Calculated properties

Q: What does r2SCAN on HSE06 geometries give for substitutional Be on the Zr site in monoclinic zirconia (charge -1, spin 1/2, about C1 symmetry, nucleus: O with 3 Zr at 2.12 to 2.27 Å and 1 O at 2.19 Å, with the most spin) (remark: this charge is never the stable one; in a test radical the isotropic part was over 25% off the all-electron value)?
A: The isotropic ¹⁷O hyperfine coupling a is -73.3 MHz and the axial ¹⁷O hyperfine coupling b (A∥ = a + 2b) is -95.9 MHz.

Q: What does ωB97M-V/SMD//B3LYP-D4 with no outer waters give for [RhCl(OH)(H₂O)₄]⁺ in aqueous solution (singlet octahedral complex)?
A: The Wiberg bond order from Rh to Cl is 0.58, the Wiberg bond order from Rh to hydroxide is 0.60, the lowest Wiberg bond order from Rh to water is 0.24 and the highest Wiberg bond order from Rh to water is 0.34.

Q: What does PBEsol on r2SCAN geometries give for the recoil ejection of Mo from the surface of initially adsorbate-free Mo(110) slab with H added at an areal density of 14.3 nm⁻² (Mo kicked along the outward surface normal, bonded to the surface by 10 Mo-Mo and 3 Mo-H bonds, 1.08 Å beneath the topmost atom, 0.84 nm² supercell, T = 0 K) (remark: the same calculation in r2SCAN missed its lab check on differences between elements' cohesive energies)?
A: The frozen-atom removal energy (to take neutral Mo far away with every atom frozen) is 9.55 eV.

Task: estimate the hybrid DFT (HSE06) result for Ge substituting for the Ga of a Ga dangling bond with three N back-bonds near the interface of SiO₂ on the polar faces of Al₀.₂₅Ga₀.₇₅N (cation-polar (0001) Al₀.₂₅Ga₀.₇₅N/SiO₂ interface #1, site 0.6 Å into Al₀.₂₅Ga₀.₇₅N) (remark: one site in one model).
Answer: net spin moment (charge state +1) 1 μB, length of the Ge atom's shortest bond, to N (charge state +1) 1.908 Å, intrinsic atomic orbital (IAO) charge of the Ge atom (charge state +1) 1.00 e and largest Hirshfeld spin of one atom, on Ge (charge state +1) 0.53 μB

Task: estimate the transition-state theory on r2SCAN+rVV10 result for the etch step (*Ge)2(*GeH)Si(OH) + HF(g) + HF(g) → (*Ge)(*GeH)SiF(OH) + *GeH + HF(g) (HF breaking the Si-Ge back bond, with a second HF as the proton's relay) on Si0.5Ge0.5(100), with OH on each dimer's Si and H on its Ge, on alternate sides of the row (at the Si that starts bonded to O at 1.66, Ge at 2.39, Ge at 2.39 and Ge at 2.46 Å, whose 2.39 Å bond breaks, 1.22 nm² cell) (remark: this method missed its lab check on barriers; one random arrangement of the alloy).
Answer: log10 of the rate constant of crossing the barrier in s⁻¹ (from the adsorbed state, 25 °C) -8.9, log10 of the rate constant of crossing the barrier in s⁻¹ (from the adsorbed state, 250 °C) 0.3 and log10 of the rate constant of crossing the barrier in s⁻¹ (from the adsorbed state, 600 °C) 5.3

Task: estimate the RPBE//rev-vdW-DF2 result for the reaction Ru(dmbd)(CO)3* → Ru(CH3C(CH)C(CH2)CH3)(CO)3* + H* on Ru(10-15) precovered with 1.2 dmbd per nm² (1.69 nm² cell, dmbd: 2,3-dimethylbutadiene).
Answer: energy of the transition state relative to the gas-phase reactant -0.02 eV

Q: What does transition-state theory with Eckart tunneling on PW6B95-D3(BJ)//ωB97X-D3(BJ) give for the gas-phase ligand exchange Ru(dmpd)2 + AlCl3 → Ru(dmpd)Cl + Al(dmpd)Cl2 (dmpd: 2,4-dimethylpentadienyl) (remark: not checked against measurements; in ωB97M-V at 300 °C it's limited by the products' separation, so only an upper bound; overstated, as the saddle lies below the reactants)?
A: The log10 of the rate constant in cm³ molecule⁻¹ s⁻¹ (100 °C, high-pressure limit) is -24.5, the log10 of the rate constant in cm³ molecule⁻¹ s⁻¹ (200 °C, high-pressure limit) is -20.8, the log10 of the rate constant in cm³ molecule⁻¹ s⁻¹ (300 °C, high-pressure limit) is -18.5 and the log10 of the rate constant in cm³ molecule⁻¹ s⁻¹ (400 °C, high-pressure limit) is -16.8.

Task: estimate the DFT (PBEsol) result for the band of the C-C stretch of CH3 bonded to C (mixed with the skeletal bend at C bonded to three C and Hf; 2 modes per cell) at the reacting site after the step O-H* + Hf(MeCp)2Me(OMe) → O-Hf(MeCp)2Me* + MeOH on α-cristobalite SiO₂(101) surface with 4.9 single silanol groups per nm² (cell covering 1.6 square nanometres) (remark: such values missed their lab check in r2SCAN+rVV10; the product may have lower forms).
Answer: harmonic wavenumber (intensity-weighted mean) 629 cm-1

Task: estimate the r2SCAN with a full core hole result for an O atom (neighbours Zn at 1.87 Å (which has 4 O), Zn at 1.99 Å (4 O), Zn at 2.00 Å (4 O), Zn at 2.28 Å (5 O)) in amorphous GaZnO_x (Ga/Zn = 1/1) (defect-free, melt-quenched sample 4, broadened by 1 eV, energy scale aligned to the experimental peak of ZnO) (remark: not checked against measurements; a learned potential made the glass).
Answer: peak cross-section of the O K-edge absorption (1st of 2 peaks) 1.02 Mb and peak cross-section of the O K-edge absorption (2nd of 2 peaks) 0.98 Mb

Q: What does r2SCAN+rVV10 give for a freestanding (101)-oriented tetragonal ZrO₂ (P42/nmc) thin film with a thickness of 6 cation layers (indexed on a 3.6 × 3.6 × 5.2 Å cell, with 2 H2O taken up on each face, doped with 2 Y for Zr and 1 O vacancy per 45 Å² cell, dopants in the second cation layer) (remark: not checked against measurements; includes a lasting rearrangement of the host)?
A: The mean change on doping in the bond vectors of cation layer 1 (counted from the face near the dopants) is 0.68 Å, the mean change on doping in the bond vectors of cation layer 2 (counted from the face near the dopants) is 0.41 Å, the mean change on doping in the bond vectors of cation layer 3 (counted from the face near the dopants) is 0.10 Å, the mean change on doping in the bond vectors of cation layer 4 (counted from the face near the dopants) is 0.04 Å, the mean change on doping in the bond vectors of cation layer 5 (counted from the face near the dopants) is 0.02 Å and the mean change on doping in the bond vectors of cation layer 6 (counted from the face near the dopants) is 0.01 Å.

Q: What does r2SCAN on HSE06 geometries give for the W–Mg complex (W_Hf–Mg_Hf) in m-hafnium oxide (charge +1, spin 1/2, about C1 symmetry, nucleus: Hf with 7 O at 2.03 to 2.21 Å, 2.17 Å from the atom with the most spin) (remark: this charge is never the stable one)?
A: The net spin on the atom (in its Voronoi cell) is -0.013 electrons.

Q: What does DFT (r2SCAN) give for rock salt Al0.67Sc0.33N with Ca on 4.17% of the cation sites and Hf on 4.17% of the cation sites (stress-free, one quasi-random Al28Sc16Hf2Ca2N48 cell) (remark: the same calculation in r2SCAN+rVV10 missed its lab check)?
A: The energy relative to the wurtzite phase is 132.7 meV per formula unit.

Q: What does PBEsol on r2SCAN geometries give for interstitially incorporated Al in amorphous As₂Se₃ (EF halfway between the valence and conduction band edges) (remark: the same calculation in r2SCAN missed its lab check; a learned potential made the glass; the guest binds to a flaw of the glass in some cells)?
A: The most stable charge state is 1 e.

Q: What does DD-PBE0 on HSE06 geometries give for the vacancy–W complex (Vac_In–W_In) in monoclinic IGZO (space group P2/m) (Ga and Zn ordered in rows, charge -1, spin 1/2, on the In site with 6 O at a mean 2.19 Å and the In site with 6 O at a mean 2.19 Å, about C1 symmetry, nucleus: Zn with 4 O at 1.96 to 2.03 Å, 3.58 Å from the atom with the most spin) (remark: sensitive to the k-mesh; the isotropic part lacks core polarization)?
A: The isotropic ⁶⁷Zn hyperfine coupling a is 5.07 MHz and the axial ⁶⁷Zn hyperfine coupling b (A∥ = a + 2b) is 0.30 MHz.

Q: What does DFT (r2SCAN) give for rutile GeO2 (P42/mnm) with Cl on 2.08% of the O sites (1.5×10²¹ cm⁻³) (periodic array of neutral dopants, at the undoped r2SCAN lattice, no spin-orbit coupling) (remark: the same calculation in HSE06 missed its lab check)?
A: The rise of the absorption edge (undoped host with as many electrons in rigid bands) is 1.523 eV, the optical effective mass (undoped host with as many electrons in rigid bands) is 0.492 m_e and the unscreened plasma energy (undoped host with as many electrons in rigid bands) is 2.05 eV.

Q: What does DFT (r2SCAN) give for B on Be's site next to a vacancy of Be in wurtzite BeO (space group P63mc) (charge -1, Cs symmetry, local vibrational mode: the only one, mainly a stretch of O-B) (remark: may lie within the host's longitudinal optical band)?
A: The share of the mode's kinetic energy (on the defect's B) is 0.51, the share of the mode's kinetic energy (on an O 1.42 Å from the defect's B) is 0.17 and the angle of the motion from the c axis (for the defect's B) is 11 degrees.